Compound	Symmetry	Case	Functional	Remark	Electron band mass [m_0]
F$_{12}$K$_{4}$MgNi$_{3}$	Im$\bar{3}$m	-	DFT-r2SCAN	not the ground state	1.76
alpha-germanium(II) sulfide	-	2D sheet, thickness 1 layer	DFT-PBE	-	0.29
diarsenic triselenide	C2/m	2D sheet, thickness 1 layer	DFT (LDA)	-	0.12
BeZnCdTe3	Cc	-	DFT-PBEsol	-	0.12
ordered GaP$_{0.4}$As$_{0.6}$	Cm	-	GLLB-SC	-	0.08
SnSiGe4N8	C2/m	-	RPBE	-	0.21
Hf2ZrSnO8	P1	-	DFT-r2SCAN	-	1.36
HfO$_{6}$Sr$_{2}$Ti	I4/m	-	MS2	doubtful	0.78
Ge$_{2}$S$_{8}$SiSn	C2	-	r²SCAN+rVV10	doubtful	0.53
Al$_{3}$GaIn$_{4}$O$_{12}$	R3	-	DFT-r2SCAN	-	0.27
Cu$_{2}$S$_{2}$Se$_{2}$W	Cmm2	-	PBE+D3(BJ)	-	0.95
Sc4InN5	Immm	-	DFT-PBEsol	-	0.29